InP(001)-2×2:H, neutral Se atom on P's site, one H on each dimer, 1.39 nm² cell
functional: HSE06-D3(BJ)//r2SCAN+rVV10
remark: r2SCAN+rVV10 missed its lab check; includes a rearrangement of the surface
segregation energy from the ninth atomic layer to the top atomic layer (a covered site) (negative if favourable): -0.16 eV